DFT results

With LAK on r2SCAN geometries, we obtain for an O atom (bonded to 1 In, 1 Ga and 1 Zn; 2.75 Å from the defect) at an O vacancy (charge +2; the missing O was bonded to 2 In, 1 Ga and 1 Zn; nearest metals Zn at 2.0 Å, In at 2.3 Å, In at 2.4 Å, Ga at 2.5 Å and Ga at 2.7 Å) in amorphous multicomponent oxide with In, Ga and Zn cations in a mole ratio of 4:2:3 (remark: such values missed their lab check; a learned potential made the glass) a C_Q(¹⁷O) of 4.60 MHz.

Calculations on an O atom (bonded to 1 In and 2 Ga; 2.81 Å from the defect) at an O vacancy holding one H (charge -1; as H on metal; the missing O was bonded to 2 In and 1 Ga; nearest metals In at 1.9 Å, In at 2.5 Å, Ga at 3.1 Å, Ga at 3.7 Å and Ga at 3.8 Å) in amorphous InGaZnO4 with LAK on r2SCAN geometries (remark: such values missed their lab check; a learned potential made the glass; it may ionize in a larger cell; metals trap two of the electrons, and in HSE06 such forms are almost never as stable as charge +1; the sign means little, as η is near 1) yield a C_Q(¹⁷O) of 3.34 MHz.

With LAK on r2SCAN geometries, we obtain for an O atom (bonded to 3 In and 1 Zn; 3.44 Å from the defect) at interstitial H (charge -1; as a hydroxyl; nearest metals In at 2.4 Å, Zn at 2.5 Å, In at 2.6 Å, Zn at 2.6 Å and Ga at 3.5 Å) in amorphous In-Ga-Zn oxide (In:Ga:Zn = 1:1:4) (remark: such values missed their lab check; a learned potential made the glass; it may ionize in a larger cell; metals trap two of the electrons, and in HSE06 such forms are almost never as stable as charge +1) a C_Q(¹⁷O) of 1.76 MHz.

With HSE06 on r2SCAN geometries, we obtain for an O atom (bonded to 3 In and 1 Zn; to 3 In without the defect; 3.42 Å from the defect) at an O vacancy (charge +2; the missing O was bonded to 3 In and 1 Zn; nearest metals Zn at 1.9 Å, In at 2.3 Å, In at 2.6 Å, In at 2.7 Å and In at 3.2 Å) in amorphous indium zinc oxide with an atomic In:Zn ratio of 2:1 (remark: such values missed their lab check; a learned potential made the glass) a C_Q(¹⁷O) of 4.07 MHz.

Calculations on an O atom (bonded to 1 In and 3 Zn; 3.15 Å from the defect) at interstitial H (charge -1; as a hydroxyl; nearest metals Zn at 2.4 Å, Zn at 2.5 Å, Zn at 2.5 Å, Zn at 2.5 Å and Zn at 2.6 Å) in amorphous In-Zn oxide (In:Zn = 1:5) with HSE06 on r2SCAN geometries (remark: such values missed their lab check; a learned potential made the glass; it may ionize in a larger cell; metals trap two of the electrons, and in HSE06 such forms are almost never as stable as charge +1) yield a C_Q(¹⁷O) of -1.92 MHz.

With DFT-r2SCAN, we obtain for an O atom (bonded to 1 In and 2 Ga; 3.09 Å from the defect) at interstitial H (charge +1; as a hydroxyl; nearest metals Ga at 2.4 Å, In at 2.7 Å, Ga at 2.8 Å, In at 2.9 Å and In at 3.1 Å) in amorphous indium gallium oxide with an atomic In:Ga ratio of 1:1 (remark: such values missed their lab check; a learned potential made the glass; includes a lasting rearrangement of the glass) a C_Q(¹⁷O) of 5.55 MHz and an asymmetry parameter of the nuclear quadrupole interaction of 0.58.

Calculations on an O atom (bonded to 2 In and 1 Zn; 3.15 Å from the defect) at an O vacancy (charge +2; the missing O was bonded to 1 In, 1 Ga and 2 Zn; nearest metals Zn at 2.3 Å, In at 2.7 Å, Zn at 2.7 Å, Ga at 2.9 Å and Ga at 3.3 Å) in amorphous multicomponent oxide with In, Ga and Zn cations in a mole ratio of 3:1:2 with LAK on r2SCAN geometries (remark: such values missed their lab check; a learned potential made the glass) yield a C_Q(¹⁷O) of 4.29 MHz.

With HSE06 on r2SCAN geometries, we obtain for an O atom (bonded to 4 In; 3.60 Å from the defect) at an O vacancy (charge +2; the missing O was bonded to 3 In; nearest metals In at 2.3 Å, In at 2.6 Å, In at 2.6 Å, Zn at 2.9 Å and In at 2.9 Å) in amorphous multicomponent oxide with In, Ga and Zn cations in a mole ratio of 5:1:3 (remark: such values missed their lab check; a learned potential made the glass) a C_Q(¹⁷O) of 3.74 MHz.

Calculations on an O atom (bonded to 3 In and 1 Zn; 3.66 Å from the defect) at an O vacancy holding one H (charge -1; as H on metal; the missing O was bonded to 2 In and 1 Ga; nearest metals Ga at 1.5 Å, In at 1.7 Å, In at 2.3 Å, Ga at 3.8 Å and In at 3.9 Å) in amorphous multicomponent oxide with In, Ga and Zn cations in a mole ratio of 2:1:1 with DFT-r2SCAN (remark: such values missed their lab check; a learned potential made the glass; metals trap two of the electrons, and in HSE06 such forms are almost never as stable as charge +1; the sign means little, as η is near 1) yield a C_Q(¹⁷O) of -2.97 MHz and an asymmetry parameter of the nuclear quadrupole interaction of 0.97.

Calculations on an O atom (bonded to 1 In and 2 Ga at 1.92 to 2.08 Å) in amorphous indium gallium oxide with an atomic In:Ga ratio of 1:5 (quenched, defect-free, sample ID 2) with HSE06 on r2SCAN geometries (remark: such values missed their lab check; a learned potential made the glass) yield a C_Q(¹⁷O) of 6.22 MHz.

With DFT-r2SCAN, we obtain for an O atom (bonded to 2 In, 1 Ga and 1 Zn; 3.96 Å from the defect) at interstitial H (charge +1; as a hydroxyl; nearest metals Ga at 2.3 Å, Zn at 2.4 Å, Zn at 2.5 Å, Zn at 2.6 Å and In at 3.1 Å) in amorphous In-Ga-Zn oxide (In:Ga:Zn = 1:1:2) (remark: such values missed their lab check; a learned potential made the glass) a C_Q(¹⁷O) of 3.90 MHz and an asymmetry parameter of the nuclear quadrupole interaction of 0.83.

Calculations on an O atom (bonded to 2 In and 1 Zn; 1.54 Å from the defect) at interstitial H (charge +1; as a hydroxyl; nearest metals Zn at 2.4 Å, Zn at 2.4 Å, In at 2.7 Å, In at 2.8 Å and In at 2.8 Å) in amorphous multicomponent oxide with In, Ga and Zn cations in a mole ratio of 2:1:3 with LAK on r2SCAN geometries (remark: such values missed their lab check; a learned potential made the glass) yield a C_Q(¹⁷O) of 3.87 MHz.

Calculations on an O atom (bonded to 4 In; 3.01 Å from the defect) at an O vacancy holding two H (charge +2; as one H on metal and a hydroxyl; the missing O was bonded to 4 In; nearest metals In at 2.0 Å, In at 2.1 Å, In at 2.7 Å, In at 2.8 Å and In at 3.8 Å) in amorphous In2O3 with HSE06 on r2SCAN geometries (remark: such values missed their lab check; a learned potential made the glass) yield a C_Q(¹⁷O) of 2.09 MHz.

Calculations on an O atom (bonded to 3 Ga at 1.86 to 1.92 Å) in amorphous indium gallium oxide with an atomic In:Ga ratio of 1:2 (quenched, defect-free, sample ID 1) with HSE06 on r2SCAN geometries (remark: such values missed their lab check; a learned potential made the glass) yield a C_Q(¹⁷O) of 5.15 MHz.

Calculations on an O atom (bonded to 3 Ga; 2.28 Å from the defect) at an O vacancy holding one H (charge -1; as H on metal; the missing O was bonded to 3 Ga; nearest metals Ga at 1.7 Å, Ga at 1.8 Å, Ga at 2.5 Å, Ga at 3.0 Å and Ga at 3.7 Å) in amorphous Ga2O3 with LAK on r2SCAN geometries (remark: such values missed their lab check; a learned potential made the glass; metals trap two of the electrons, and in HSE06 such forms are almost never as stable as charge +1) yield a C_Q(¹⁷O) of 5.07 MHz.

Calculations on an O atom (bonded to 2 In and 1 Ga; 3.19 Å from the defect) at an O vacancy holding one H (charge +1; as H on metal; the missing O was bonded to 3 In and 1 Ga; nearest metals In at 1.9 Å, In at 2.2 Å, In at 2.6 Å, Ga at 2.7 Å and In at 3.8 Å) in amorphous multicomponent oxide with In, Ga and Zn cations in a mole ratio of 3:2:1 with DFT-r2SCAN (remark: such values missed their lab check; a learned potential made the glass) yield a C_Q(¹⁷O) of 5.39 MHz and an asymmetry parameter of the nuclear quadrupole interaction of 0.57.

With DFT-r2SCAN, we obtain for an O atom (bonded to 1 In and 2 Ga; 3.13 Å from the defect) at an O vacancy (charge +2; the missing O was bonded to 2 In and 1 Ga; nearest metals In at 2.5 Å, In at 2.6 Å, Ga at 2.9 Å, Ga at 3.1 Å and In at 3.5 Å) in amorphous indium gallium oxide with an atomic In:Ga ratio of 3:1 (remark: such values missed their lab check; a learned potential made the glass) a C_Q(¹⁷O) of 5.07 MHz and an asymmetry parameter of the nuclear quadrupole interaction of 0.35.

Calculations on an O atom (bonded to 1 In and 3 Zn; 3.67 Å from the defect) at an O vacancy (charge +2; the missing O was bonded to 4 In; nearest metals In at 2.2 Å, In at 2.5 Å, In at 2.6 Å, In at 2.6 Å and Zn at 2.9 Å) in amorphous indium zinc oxide with an atomic In:Zn ratio of 1:3 with LAK on r2SCAN geometries (remark: such values missed their lab check; a learned potential made the glass) yield a C_Q(¹⁷O) of -2.19 MHz.

Calculations on an O atom (bonded to 1 In, 2 Ga and 1 Zn at 1.94 to 2.09 Å) in amorphous multicomponent oxide with In, Ga and Zn cations in a mole ratio of 1:3:2 (quenched, defect-free, sample ID 7) with r2SCAN with semicore states (remark: such values missed their lab check; a learned potential made the glass) yield a C_Q(¹⁷O) of 1.68 MHz.

With HSE06 on r2SCAN geometries, we obtain for an O atom (bonded to 4 Zn; 2.83 Å from the defect) at an O vacancy holding one H (charge -1; as H on metal; the missing O was bonded to 4 Zn; nearest metals Zn at 1.7 Å, Zn at 2.1 Å, Zn at 2.2 Å, Zn at 2.7 Å and Ga at 3.1 Å) in amorphous gallium zinc oxide with an atomic Ga:Zn ratio of 1:5 (remark: such values missed their lab check; a learned potential made the glass; it may ionize in a larger cell; metals trap two of the electrons, and in HSE06 such forms are almost never as stable as charge +1) a C_Q(¹⁷O) of 5.07 MHz.

With DFT-r2SCAN, we obtain for an O atom (bonded to 1 In and 3 Zn; 3.68 Å from the defect) at interstitial H (charge +1; as a hydroxyl; nearest metals Zn at 2.2 Å, Zn at 2.3 Å, In at 2.4 Å, Zn at 2.8 Å and In at 2.9 Å) in amorphous indium zinc oxide with an atomic In:Zn ratio of 1:1 (remark: such values missed their lab check; a learned potential made the glass) a C_Q(¹⁷O) of 3.34 MHz and an asymmetry parameter of the nuclear quadrupole interaction of 0.46.

Calculations on an O atom (bonded to 1 In and 2 Ga; 3.38 Å from the defect) at interstitial H (charge -1; as a hydroxyl; nearest metals In at 2.4 Å, In at 2.4 Å, In at 2.5 Å, In at 2.9 Å and Ga at 3.0 Å) in amorphous In-Ga-Zn oxide (In:Ga:Zn = 4:1:1) with HSE06 on r2SCAN geometries (remark: such values missed their lab check; a learned potential made the glass; metals trap two of the electrons, and in HSE06 such forms are almost never as stable as charge +1; includes a lasting rearrangement of the glass) yield a C_Q(¹⁷O) of 5.37 MHz.

With HSE06 on r2SCAN geometries, we obtain for an O atom (bonded to 1 In, 1 Ga and 2 Zn; 2.55 Å from the defect) at interstitial H (charge -1; as H on metal; nearest metals Zn at 1.7 Å, Ga at 1.9 Å, Ga at 2.5 Å, Ga at 2.8 Å and Zn at 3.1 Å) in amorphous In-Ga-Zn oxide (In:Ga:Zn = 1:2:1) (remark: such values missed their lab check; a learned potential made the glass; usually not the lowest form at this charge; includes a lasting rearrangement of the glass) a C_Q(¹⁷O) of 1.05 MHz.

With HSE06 on r2SCAN geometries, we obtain for an O atom (neighbours Ga at 1.84 Å (which has 3 O), Ga at 2.02 Å (5 O), In at 2.05 Å (5 O); 2.91 Å from the defect) at an O vacancy holding one H (charge -1; as H on metal; the missing O was bonded to 2 In and 1 Ga; nearest metals Ga at 1.9 Å, In at 2.2 Å, In at 2.5 Å, In at 3.5 Å and In at 3.7 Å) in amorphous multicomponent oxide with In, Ga and Zn cations in a mole ratio of 3:1:1 (remark: such values missed their lab check; a learned potential made the glass; it may ionize in a larger cell; metals trap two of the electrons, and in HSE06 such forms are almost never as stable as charge +1) a C_Q(¹⁷O) of 5.21 MHz and an asymmetry parameter of the nuclear quadrupole interaction of 0.35.